DFT results

Compound, Symmetry, Method, Result
Ru2Nb3, P4/mmm, r2SCAN, net magnetization 0.00 μ_B/atom
AuYO2, P63/mmc, r2SCAN, mean atomic volume 16.5 Å3/atom